First-principles data

LAK on r²SCAN geometries gives an O atom (bonded to 2 In and 1 Ga; to 3 In and 1 Ga without the defect; 3.14 Å from the defect) at an O vacancy with one H 3.1 Å away (charge -1; as H on metal; the missing O was bonded to 1 In, 2 Ga and 1 Zn; the metals nearest to the vacant site are Zn at 1.6 Å, In at 2.0 Å, Ga at 2.3 Å, In at 3.2 Å and Ga at 3.4 Å) in amorphous InGaZnO₄ with a low mass density of 5.24 g cm⁻³ (remark: such values missed their lab check; a learned potential made the glass; it may ionize in a larger cell; metals trap two of the electrons, and in HSE06 such forms are almost never as stable as charge +1) a quadrupole coupling C_Q of ¹⁷O of 4.21 MHz.

LAK on r²SCAN geometries predicts that an O atom (bonded to 1 Ga and 2 Zn at 1.81 to 1.93 Å) (the lower in coupling of 2 such) in amorphous Ga-Zn oxide (Ga:Zn = 1:2) (defect-free, quenched sample 7) (remark: such values missed their lab check; a learned potential made the glass) has a quadrupole coupling C_Q of ¹⁷O of 3.31 MHz.

HSE06 on r²SCAN geometries predicts that an O atom (bonded to 3 Ga; 3.22 Å from the defect) at an O vacancy holding one H (charge +1; as H on metal; the missing O was bonded to 3 Ga; nearest metals Ga at 1.9 Å, Ga at 2.1 Å, Ga at 2.4 Å, Ga at 3.4 Å and Ga at 3.6 Å) in amorphous In-Ga oxide (In:Ga = 1:5) (remark: such values missed their lab check; a learned potential made the glass; includes a lasting rearrangement of the glass) has a quadrupole coupling C_Q of ¹⁷O of 3.86 MHz.

LAK on r²SCAN geometries gives an O atom (bonded to 3 Ga and 1 Zn; 3.30 Å from the defect) at interstitial H (charge -1; as a hydroxyl; nearest metals Ga at 2.4 Å, Zn at 2.5 Å, Zn at 2.5 Å, Ga at 2.8 Å and Ga at 3.0 Å) in amorphous ternary oxide containing gallium and zinc in a mole ratio of 1 to 1 (remark: such values missed their lab check; a learned potential made the glass; metals trap two of the electrons; the sign means little, as η is near 1) a quadrupole coupling C_Q of ¹⁷O of -2.23 MHz.

LAK on r²SCAN geometries gives an O atom (bonded to 1 In and 2 Ga at 1.82 to 2.10 Å) (the 3rd highest in coupling of 3 such) in amorphous multicomponent oxide with In, Ga and Zn cations in a mole ratio of 1:2:1 (quenched sample no. 5, free of defects) (remark: such values missed their lab check; a learned potential made the glass) a quadrupole coupling C_Q of ¹⁷O of 3.54 MHz.

HSE06 on r²SCAN geometries predicts that an O atom (bonded to 2 In and 2 Zn; 3.45 Å from the defect) at interstitial H (charge -1; as a hydroxyl; nearest metals Zn at 2.6 Å, Zn at 2.6 Å, In at 2.6 Å, In at 2.8 Å and In at 2.8 Å) in amorphous multicomponent oxide with In, Ga and Zn cations in a mole ratio of 2:1:3 (remark: such values missed their lab check; a learned potential made the glass; it may ionize in a larger cell; metals trap two of the electrons, and in HSE06 such forms are almost never as stable as charge +1; includes a lasting rearrangement of the glass; the sign means little, as η is near 1) has a quadrupole coupling C_Q of ¹⁷O of -1.68 MHz.

LAK on r²SCAN geometries gives an O atom (bonded to 2 Ga and 1 Zn at 1.81 to 1.97 Å) in amorphous multicomponent oxide with In, Ga and Zn cations in a mole ratio of 1:3:6 (quenched sample no. 7, free of defects) (remark: such values missed their lab check; a learned potential made the glass) a quadrupole coupling C_Q of ¹⁷O of 4.25 MHz.

LAK on r²SCAN geometries predicts that an O atom (bonded to 3 In; 2.88 Å from the defect) at an O vacancy holding one H (charge +1; as H on metal; the missing O was bonded to 1 In and 3 Zn; nearest metals Zn at 2.0 Å, In at 2.2 Å, Zn at 2.3 Å, In at 3.0 Å and Zn at 3.1 Å) in amorphous In-Zn oxide (In:Zn = 1:1) (remark: such values missed their lab check; a learned potential made the glass; includes a lasting rearrangement of the glass) has a quadrupole coupling C_Q of ¹⁷O of 2.36 MHz.

LAK on r²SCAN geometries predicts that an O atom (bonded to 1 In and 2 Ga; 3.71 Å from the defect) at interstitial H (charge +1; as a hydroxyl; nearest metals Zn at 2.4 Å, Zn at 2.4 Å, In at 2.6 Å, Ga at 2.7 Å and In at 2.9 Å) in amorphous multicomponent oxide with In, Ga and Zn cations in a mole ratio of 5:1:6 (remark: such values missed their lab check; a learned potential made the glass) has a quadrupole coupling C_Q of ¹⁷O of 4.07 MHz.

LAK on r²SCAN geometries predicts that an O atom (bonded to 2 In and 1 Ga; 3.91 Å from the defect) at an O vacancy (charge 0; the missing O was bonded to 2 In and 1 Ga; nearest metals In at 1.6 Å, Ga at 1.6 Å, In at 2.3 Å, In at 3.2 Å and Ga at 3.5 Å) in amorphous ternary oxide containing indium and gallium in a mole ratio of 3 to 1 (remark: such values missed their lab check; a learned potential made the glass) has a quadrupole coupling C_Q of ¹⁷O of 5.36 MHz.

LAK on r²SCAN geometries gives an O atom (bonded to 2 In and 2 Ga; 3.32 Å from the defect) at an O vacancy holding one H (charge +1; as H on metal; the missing O was bonded to 1 In and 2 Ga; nearest metals Ga at 1.6 Å, In at 2.1 Å, Ga at 2.1 Å, In at 3.5 Å and Ga at 3.7 Å) in amorphous ternary oxide containing indium and gallium in a mole ratio of 1 to 1 (remark: such values missed their lab check; a learned potential made the glass; the sign means little, as η is near 1) a quadrupole coupling C_Q of ¹⁷O of -2.43 MHz.

r²SCAN with semicore states gives an O atom (bonded to 4 In at 2.08 to 2.61 Å) in amorphous In-Zn oxide (In:Zn = 5:1) (defect-free, quenched sample 4) (remark: such values missed their lab check; a learned potential made the glass) a quadrupole coupling C_Q of ¹⁷O of 3.59 MHz.

r²SCAN with semicore states gives an O atom (bonded to 4 In at 2.14 to 2.33 Å) in amorphous In-Zn oxide (In:Zn = 2:1) (defect-free, quenched sample 7) (remark: such values missed their lab check; a learned potential made the glass) a quadrupole coupling C_Q of ¹⁷O of -1.54 MHz.

r²SCAN predicts that an O atom (bonded to 4 In; 3.70 Å from the defect) at an O vacancy (charge 0; the missing O was bonded to 4 In; nearest metals In at 1.9 Å, In at 2.2 Å, In at 2.3 Å, In at 2.7 Å and In at 3.9 Å) in amorphous multicomponent oxide with In, Ga and Zn cations in a mole ratio of 4:1:1 (remark: such values missed their lab check; a learned potential made the glass; the sign means little, as η is near 1) has a quadrupole coupling C_Q of ¹⁷O of 1.64 MHz and a field-gradient asymmetry η of 0.94.

LAK on r²SCAN geometries gives an O atom (bonded to 2 In and 1 Zn; to 2 In and 2 Zn without the defect; 2.53 Å from the defect) at an O vacancy holding one H (charge +1; as H on metal; the missing O was bonded to 1 In, 1 Ga and 2 Zn; nearest metals Ga at 1.9 Å, Zn at 2.3 Å, In at 2.5 Å, Zn at 2.6 Å and Ga at 3.2 Å) in amorphous multicomponent oxide with In, Ga and Zn cations in a mole ratio of 3:2:1 (remark: such values missed their lab check; a learned potential made the glass; includes a lasting rearrangement of the glass) a quadrupole coupling C_Q of ¹⁷O of 4.73 MHz.

r²SCAN predicts that an O atom (bonded to 3 Ga; 3.09 Å from the defect) (the higher in coupling of 2 such) at interstitial H (charge -1; as a hydroxyl; nearest metals Ga at 2.4 Å, Ga at 2.5 Å, Ga at 2.7 Å, Ga at 2.9 Å and Ga at 3.2 Å) in amorphous Ga2O3 (remark: such values missed their lab check; a learned potential made the glass; metals trap two of the electrons; includes a lasting rearrangement of the glass) has a quadrupole coupling C_Q of ¹⁷O of 5.81 MHz and a field-gradient asymmetry η of 0.42.

r²SCAN gives an O atom (bonded to 1 In and 3 Zn; 3.04 Å from the defect) at an O vacancy holding one H (charge +1; as H on metal; the missing O was bonded to 1 In and 2 Zn; nearest metals Zn at 1.9 Å, Zn at 2.0 Å, In at 2.1 Å, In at 3.3 Å and Ga at 3.4 Å) in amorphous multicomponent oxide with In, Ga and Zn cations in a mole ratio of 3:1:2 (remark: such values missed their lab check; a learned potential made the glass) a quadrupole coupling C_Q of ¹⁷O of 2.90 MHz and a field-gradient asymmetry η of 0.68.

r²SCAN predicts that an O atom (bonded to 1 In and 3 Zn; 2.59 Å from the defect) at two interstitial H from a split H2 (charge 0; as one H on metal and a hydroxyl; the metals nearest to either H are Zn at 1.6 Å, Zn at 1.7 Å, Zn at 2.5 Å, Zn at 2.5 Å and In at 2.7 Å) in amorphous ternary oxide containing indium and zinc in a mole ratio of 1 to 3 (remark: such values missed their lab check; a learned potential made the glass; includes a lasting rearrangement of the glass) has a quadrupole coupling C_Q of ¹⁷O of 2.32 MHz and a field-gradient asymmetry η of 0.85.

HSE06 on r²SCAN geometries predicts that an O atom (bonded to 3 Zn; 2.63 Å from the defect) at an O vacancy (charge 0; the missing O was bonded to 3 Zn; nearest metals Zn at 1.5 Å, Zn at 1.7 Å, Zn at 1.7 Å, Zn at 2.9 Å and Zn at 3.2 Å) in amorphous ternary oxide containing indium and zinc in a mole ratio of 1 to 2 (remark: such values missed their lab check; a learned potential made the glass) has a quadrupole coupling C_Q of ¹⁷O of 4.91 MHz.

HSE06 on r²SCAN geometries gives an O atom (bonded to 2 Ga and 1 Zn; 3.42 Å from the defect) at an O vacancy (charge 0; the missing O was bonded to 2 Ga and 1 Zn; nearest metals Ga at 1.5 Å, Ga at 1.7 Å, Zn at 2.0 Å, Zn at 3.5 Å and Ga at 3.6 Å) in amorphous multicomponent oxide with In, Ga and Zn cations in a mole ratio of 1:1:2 (remark: such values missed their lab check; a learned potential made the glass) a quadrupole coupling C_Q of ¹⁷O of 5.76 MHz.

r²SCAN with semicore states gives an O atom (bonded to 2 Ga and 1 Zn at 1.82 to 1.98 Å) in amorphous ternary oxide containing gallium and zinc in a mole ratio of 1 to 5 (quenched sample no. 3, free of defects) (remark: such values missed their lab check; a learned potential made the glass) a quadrupole coupling C_Q of ¹⁷O of 4.61 MHz.

LAK on r²SCAN geometries gives an O atom (neighbours Ga at 1.84 Å (which has 4 O), In at 2.17 Å (5 O), In at 2.44 Å (6 O), In at 2.49 Å (5 O); 2.49 Å from the defect) at an O vacancy with one H 2.1 Å away (charge -1; as H on metal; the missing O was bonded to 1 In and 2 Ga; the metals nearest to the vacant site are Ga at 1.6 Å, Ga at 1.6 Å, In at 2.3 Å, Ga at 3.5 Å and Ga at 3.8 Å) in amorphous multicomponent oxide with In, Ga and Zn cations in a mole ratio of 2:3:1 (remark: such values missed their lab check; a learned potential made the glass; metals trap two of the electrons, and in HSE06 such forms are almost never as stable as charge +1) a quadrupole coupling C_Q of ¹⁷O of 2.94 MHz and a field-gradient asymmetry η of 0.65.

r²SCAN with semicore states gives an O atom (bonded to 2 In, 1 Ga and 1 Zn at 1.99 to 2.35 Å) in amorphous multicomponent oxide with In, Ga and Zn cations in a mole ratio of 3:1:1 (quenched sample no. 7, free of defects) (remark: such values missed their lab check; a learned potential made the glass) a quadrupole coupling C_Q of ¹⁷O of 3.19 MHz.

LAK on r²SCAN geometries gives an O atom (bonded to 2 Ga and 1 Zn; 3.70 Å from the defect) at an O vacancy (charge 0; the missing O was bonded to 3 Ga; nearest metals Ga at 1.4 Å, Ga at 2.2 Å, Ga at 2.8 Å, Zn at 3.3 Å and Ga at 3.3 Å) in amorphous ternary oxide containing gallium and zinc in a mole ratio of 2 to 1 (remark: such values missed their lab check; a learned potential made the glass) a quadrupole coupling C_Q of ¹⁷O of 5.38 MHz.